[r2SCAN meta-GGA] PbHgCa(0001) [P63/mmc, No. 194], terminated by Ca over HgPb and, on the other side, terminated by HgPb over Ca: mean surface energy = 0.51 J/m², mean tensile surface stress averaged over directions = -0.3 N/m
[r2SCAN meta-GGA] lithium sodium carbonate(010) [P1, No. 1], terminated by Na over Na and O and, on the other side, terminated by Li over Li and O: mean surface energy = 0.59 J/m², filled surface states above valence top = 0.46 eV, mean tensile surface stress averaged over directions = 0.5 N/m
[r2SCAN meta-GGA] huntite-type YSc3B4O12(01-12), terminated by a half layer of O over YBO (out of YScB2O2), a half layer of O and O and, on the other side, terminated by a half layer of O over ScBO (out of YScB2O2), a half layer of O and O: mean surface energy = 1.10 J/m², filled surface states above valence top = 0.64 eV, empty surface states below conduction bottom = 0.41 eV, mean tensile surface stress averaged over directions = 0.7 N/m
[r2SCAN meta-GGA] BaIr2In9 [P6/mmm], (11-20) surface, ending in 2 In over 2 In and BaIr2In3 and, on the other side, ending in 2 In over BaIr2In3: mean surface energy = 0.88 J/m², mean tensile surface stress averaged over directions = 0.9 N/m